With RPBE, we obtain for a Si DB backed by three C atoms near the 4H-SiC(11-20)/SiO2 interface (0.8 Å into the 4H-SiC from interface 1, total charge 0, reaction: Si-H + HF → Si-F + H2) (remark: one path at one site in one model; not checked against measurements) a forward barrier of 1.87 eV, a reverse barrier of 1.22 eV and a reaction energy (final less initial state) of 0.65 eV.